Calculated properties

With DFT (PBEsol), we obtain for FeB-type HfSi a density of states within about 0.2 eV of the Fermi level of 0.227 states/eV per atom, a shear modulus (Hill average) of 101.7 GPa, a Young's modulus (Hill average) of 252.4 GPa, a Poisson's ratio (Hill average) of 0.241, a longitudinal speed of sound in a polycrystal of 5.398 km/s and a transverse speed of sound in a polycrystal of 3.155 km/s. With DFT (PBEsol), we obtain for BaPdRhGe2 (space group C2) a density of states within about 0.4 eV of the Fermi level of 0.609 states/eV per atom and an energy relative to the I-4m2 order of -11.45 meV/atom. With DFT (r2SCAN), we obtain for SnGe₂STe₂ (space group P3̄m1) (external pressure of 2 GPa) (remark: doubtful) a density of states within about 0.2 eV of the Fermi level of 0.048 states/eV per atom. With PBEsol+DMFT, we obtain for Ni₂MnNb (space group I4/mmm) a largest lasting moment of a d shell in the paramagnet of 2.201 μB and a largest instantaneous moment of a d shell of 2.789 μB.